Calculated properties

Rh (Fm-3m), in hydrostatic tension | PBEsol | hydrostatic tensile stress at a mean linear strain of 0.8%: 6.65 GPa | hydrostatic tensile stress at a mean linear strain of 2%: 15.1 GPa | hydrostatic tensile stress at a mean linear strain of 4%: 25.6 GPa | hydrostatic tensile stress at a mean linear strain of 6%: 32.8 GPa | hydrostatic tensile stress at a mean linear strain of 8%: 37.4 GPa
SiO₂ (silicon dioxide) (P3₁21), α-quartz, under hydrostatic tension | PBEsol | hydrostatic tensile stress at a mean linear strain of 0.8%: 0.69 GPa | hydrostatic tensile stress at a mean linear strain of 2%: 1.57 GPa | hydrostatic tensile stress at a mean linear strain of 2.5%: 1.89 GPa | hydrostatic tensile stress at a mean linear strain of 3%: 2.24 GPa | hydrostatic tensile stress at a mean linear strain of 3.5%: 3.51 GPa | hydrostatic tensile stress at a mean linear strain of 3.8%: 4.43 GPa
LiNbO₃ (LN) (R3c), LiNbO3-type structure, in hydrostatic tension | RPBE (remark: past the first instability in r2SCAN) | hydrostatic tensile stress at a mean linear strain of 4.7%: 5.62 GPa | hydrostatic tensile stress at a mean linear strain of 6%: 5.41 GPa
Mo (molybdenum) (Im3̄m), triaxial tension, σ_1 = σ_2 = σ_3 | PBEsol (remark: past the first instability in r2SCAN) | hydrostatic tensile stress at a mean linear strain of 6%: 33.6 GPa | hydrostatic tensile stress at a mean linear strain of 8%: 39.3 GPa | hydrostatic tensile stress at a mean linear strain of 10%: 43.0 GPa | hydrostatic tensile stress at a mean linear strain of 12%: 45.3 GPa | hydrostatic tensile stress at a mean linear strain of 14%: 46.3 GPa | hydrostatic tensile stress at a mean linear strain of 16%: 46.5 GPa